Within RPBE, the rocksalt LaSb(100) surface is found to have an adsorption energy of whole N2 in RPBE of -0.10 eV and an energy of N2's fragments side by side in RPBE of 1.22 eV. the CaLaRu2Ga2(001) surface (No. 99) was studied in RPBE, where its adsorption energy of whole N2 in RPBE equals -0.14 eV. the TbNiC2(111) surface (No. 38) was studied in RPBE, where its adsorption energy of whole N2 in RPBE equals -0.46 eV. the ScOsSi(11-21) surface (No. 189) was studied in RPBE, where its adsorption energy of whole N2 in RPBE equals -0.42 eV. Within RPBE, the MgCuAl2(010) surface (No. 63) is found to have an adsorption energy of whole N2 in RPBE of -0.07 eV. Within RPBE, the antiperovskite Y3SnC(100) surface is found to have an adsorption energy of whole N2 in RPBE of -2.43 eV. The (210) surface of LaMgSn (Pnma) was studied in RPBE, where its adsorption energy of whole N2 in RPBE equals -1.00 eV. the ThRu2B2(111) surface (No. 70) was studied in RPBE, where its adsorption energy of whole N2 in RPBE equals -0.59 eV. Within RPBE, the hexagonal CoNiP(11-21) surface is found to have an adsorption energy of whole N2 in RPBE of -0.15 eV. Within RPBE, the (100) surface of CaNd2SnC (P4/mmm) is found to have an adsorption energy of whole N2 in RPBE of -0.50 eV. Within RPBE, the (100) surface of NdRuSi2 (P21/m) is found to have an adsorption energy of whole N2 in RPBE of -0.24 eV.